First-principles data

Task: estimate the vdW-DF-cx result for a neutral Zr-on-Zn antisite in HfZrMoZn (P4mm, tetragonal) (relative to the pure elements, supercell of 32 atoms) (remark: doubtful: it includes the strain energy of another functional's geometry).
Answer: E<sub>form</sub> 1.2 eV

Q: What does r2SCAN meta-GGA give for a neutral Hf-on-Ga antisite (next to 8 Ga and 4 Hf) in HfMoGa6 (P4/mmm) (32-atom cell, from the pure elements)?
A: The E<sub>form</sub> is 1.3 eV.